First-principles data

Within RPBE//rev-vdW-DF2, the reaction Rh(Me-amd)* → Rh(CH3NC(CH3)NCH2)* + H* on Al/Rh-terminated RhAl(110) (Me-amd: N,N'-dimethylacetamidinate) (remark: the barrier may be too low, as DFT didn't follow the whole path) is found to have an activation barrier from the adsorbed reactant of 0.41 eV.
A Zn atom (neighbours O at 1.94, 1.95, 2.02 and 2.05 Å; H at 1.85 Å; nearest metal Zn at 2.75 Å; 1.85 Å from the defect) at interstitial H (charge 0; as H on metal; nearest metals Zn at 1.8 Å, Zn at 1.9 Å, Zn at 2.4 Å, In at 2.6 Å and In at 2.9 Å) in a-InZnO (In:Zn = 2:1) was studied in r2SCAN (remark: a learned potential made the glass; the structure isn't a minimum in HSE06; this form is never the stable one in HSE06), where its net s spin on the atom (in its PAW sphere) equals -0.011 electrons, its net p spin on the atom (in its PAW sphere) equals -0.004 electrons and its net d spin on the atom (in its PAW sphere) equals 0.055 electrons.
Within r2SCAN+rVV10, an extra Ni atom on the surface of free-standing pentagonal monolayer PdSe<sub>2</sub> is found to have a most stable charge with Fermi level in mid gap of 0.00 e.
Y-doped m-Hf<sub>0.5</sub>Zr<sub>0.5</sub>O<sub>2</sub> (P21/c), 18.8 cat% Y, with 4.69% compensating O vacancies (stress-free, one quasi-random Hf13Zr13Y6O61 cell) was studied in r2SCAN+rVV10, where its effective coordination number of O equals 3.3 and its mean bond length of O equals 2.144 Å.
the gas-phase dissociative ionization e⁻ + Al(PH3) → Al⁺ + PH3 + 2 e⁻ was studied in ωB97M-V//ωB97X-D3(BJ) (remark: not checked against measurements), where its thermochemical threshold energy at 0 K equals 5.89 eV.
Within transition-state theory on r2SCAN+rVV10 (no better than guessing on published processes), the initial uptake of bis(ethylcyclopentadienyl)ruthenium after the inhibitor acetylacetone (enol) (100 Pa; a full layer wherever it stays) on pristine W(110) against a methylated amorphous SiO<sub>2</sub> model of SiOCH bearing 2.8 Si-CH<sub>3</sub> and 1.4 OH groups per nm² (precursor at 10 Pa) (remark: this method missed its lab check on sticking probabilities; first steps on ideal surfaces, not a film's selectivity; one patch of a glass that a learned potential made; the limits are for a further step that takes 1 s or no time; the slab may have a lower form; this approach missed its lab check on selectivity; uptake on SiOCH may be too high; uptake on W(110) may be too high) is found to have a lower limit of log10 of the uptake rate on W(110) over that on SiOCH (150 °C) of 1.6 and a upper limit of log10 of the uptake rate on W(110) over that on SiOCH (150 °C) of 5.6.
a neutral Se atom interacting with a neutral Pd atom in vacuum (lowest electronic state found, spin-unrestricted) was studied in scalar-relativistic r2SCAN (remark: the basis may hold a barely bound electron too tightly), where its expectation value of S² (0.35 Å apart) equals 1.00.
An O atom (in Cl2HMoO2; bonded to Mo; accepting an H bond from O) of reacted MoO2Cl2 (split into Cl2MoO (on Ge and H) and O (on Ge and Si)) on Si<sub>0.5</sub>Ge<sub>0.5</sub>(100) with Si–OH and Ge–H on every dimer, alternating sides along the dimer row (coverage 0.82 per nm²) was studied in r2SCAN ΔSCF on r2SCAN+rVV10 geometries (remark: not checked against measurements; one random arrangement of the alloy; other products may be lower), where its initial-state part of the O 1s shift (relative to O bonded to Mo in gaseous MoO2Cl2) equals -0.63 eV.
Cr at the Ta position in orthorhombic tritantalum pentanitride (on the 8f site with 6 N neighbours at a mean 2.09 Å) was studied in DD-RSH-CAM (remark: less sure for a partly filled d or f shell; a charge may not be stable; this method missed its lab check), where its transition level above valence band (0/-1) equals 0.44 eV, its transition level below conduction band (0/-1) equals 1.86 eV, its transition level above valence band (-1/-2) equals 0.60 eV and its transition level below conduction band (-1/-2) equals 1.70 eV.
the reaction of adsorbed Ru(C<sub>2</sub>H<sub>5</sub>) with adsorbed H to give adsorbed Ru and adsorbed C<sub>2</sub>H<sub>6</sub> on the (0001) surface of ruthenium was studied in RPBE//rev-vdW-DF2 (remark: this method puts whole depositions too far uphill), where its reaction energy (each species adsorbed separately) equals 0.33 eV.
Within r2SCAN+rVV10, tetragonal (P42/nmc) HfO2 with Sc on 12.5% of the cation sites and compensating vacancies on 3.12% of the O sites (stress-free, one quasi-random Hf28Sc4O62 cell) (remark: the tetragonal cell is distorted, and is tetragonal only on average) is found to have a density of 9.766 g/cm³ and an effective polar phonon frequency of 240 cm-1.
Within r2SCAN, an O atom (bonded to 3 Ga; 2.66 Å from the defect) at an O vacancy (charge 0; the missing O was bonded to 3 Ga; nearest metals Ga at 1.3 Å, Ga at 1.7 Å, Ga at 2.4 Å, Ga at 3.3 Å and Ga at 3.7 Å) in amorphous Ga2O3 (remark: such values missed their lab check; a learned potential made the glass) is found to have a quadrupole coupling C_Q of ¹⁷O of 5.21 MHz and a field-gradient asymmetry η of 0.18.
Au (single atom) / free-standing pristine 1L 1T-PtS<sub>2</sub> was studied in HSE06+rVV10 on r2SCAN+rVV10 geometries (remark: not checked against measurements), where its barrier to pass through the sheet from where it lands equals 2.96 eV.
The band of the N-C stretch of CH2 bonded to C and N (mixed with the N-C stretch of CH3 bonded to N; skeletal bend at Hf bonded to two N and two O; 2 modes per cell) at the reacting site after the step O-H* + O-Hf(NEtMe)3* → (O)2Hf(NEtMe)2* + HNEtMe (earlier: Hf(NEtMe)4 binds at O-H and loses NEtMe as HNEtMe) on amorphous SiO2 with 4.1 OH per nm² (1.5 nm² cell) was studied in rev-vdW-DF2 (remark: such values missed their lab check in r2SCAN+rVV10; one small patch, and a learned potential made the glass; the product may have lower forms), where its harmonic wavenumber (intensity-weighted mean) equals 1140 cm-1.
A Ga atom (with a share of the trapped electrons; neighbours O at 1.88, 1.90 and 1.96 Å; nearest metal Ga at 2.43 Å; 3.1 Å from the defect) at interstitial H (charge -1; as a hydroxyl; nearest metals Ga at 2.4 Å, In at 2.6 Å, Ga at 2.9 Å, Ga at 3.0 Å and Ga at 3.1 Å) in amorphous In-Ga oxide (In:Ga = 1:1) was studied in HSE06 on r2SCAN geometries (remark: such values missed their lab check; a learned potential made the glass; metals trap two of the electrons, and in HSE06 such forms are almost never as stable as charge +1; includes a lasting rearrangement of the glass), where its quadrupole coupling C_Q of ⁷¹Ga equals -30.9 MHz and its field-gradient asymmetry η equals 0.26.
interstitial O in amorphous In-Zn oxide (In:Zn = 1:3) (at a site where it rests at charge 0 as a peroxide ion, with O bonded to Zn at 1.94 Å, In at 2.17 Å, and O bonded to Zn at 1.98 Å, In at 2.24 Å, In at 2.63 Å, Fermi level at the conduction band minimum, against ½O2) was studied in DD-PBE0 (remark: a learned potential made the glass; not checked against measurements, and a related check on crystals missed; one site in one model), where its formation energy (charge 0) equals 0.94 eV.